Computed values

We ran B3LYP-D4/C-PCM on the first intermediate in the aqueous cleavage of the Si-Sb bond of Si(OH)3-SbH2 (a cluster model of antimony-doped silicon) by F⁻ (3 further explicit waters, etchant at 1 mol/L, associative path; at this point: adduct) and found that its d(Si–Sb) for the bond to the leaving group is 3.016 Å, its internuclear separation R(Si–F) of the new bond is 1.678 Å and its angle between the newly bound group and the leaving group at the reaction center is 179 deg.